Simulation summary

RuCl₂ on CsCl-type RuSi(110) terminated by both Ru and Si was studied in RPBE//rev-vdW-DF2 (remark: the same calculation in rev-vdW-DF2 missed its lab check), where its E_form (ref. Ru(s), HCl(g), H₂(g)) equals -0.33 eV. Within rev-vdW-DF2, Si-terminated PtSi(011) with adsorbed cyclo[CCCH₂CCHCHCHCH] (axes b < a < c) (remark: this method missed its lab check) is found to have a formation energy relative to CH₄(g) and H₂(g) of 10.03 eV.